Computed values

crystal	space group	case	method	remark	result
Ga₃As₂Sb	I4̄m2, tetragonal	-	PBE	doubtful: the k-mesh, or the interpolation on it, may be too coarse	elastic modulus C44 42.17 GPa; VRH Poisson's ratio 0.248; empirical-model Hv 5.097 GPa; longitudinal wave velocity of the polycrystalline aggregate 4.432 km/s; shear sound speed (polycrystalline) 2.564 km/s; Debye temperature (elastic) 286.4 K
WMo₃S₆Se₂	Pm, monoclinic	uniaxial [010] strain of +0.5%	PBE0@PBE	-	theoretical VBM–CBM gap 2.0 eV